MnPt2Fe [Cmmm] by GGA-PBEsol -> incompressibility 190 GPa
NiFe3 [P2/m], point defect Co_Fe (8-fold site), 8.33% Co doping by r2SCAN+rVV10 -> D(E) averaged from about 0.4 eV below to about 0.4 eV above E_F 0.659 states/eV per atom, spin polarisation of the electronic states near the Fermi level -58.49 %, total spin moment m_s of the cell 35.53 μ_B, max. atomic spin moment m_s 2.908 μ_B
NiIrV6 [Pm-3], point defect Au_Ir, on 1 of 4 sublattice sites by r2SCAN+rVV10 -> substitution energy 2.00 eV
InAg(10-10) surface [P6/mmm], slab thickness = 8.2 Å by r²SCAN (remark: doubtful) -> D(E) averaged from about 0.2 eV below to about 0.2 eV above E_F 0.324 states/eV per atom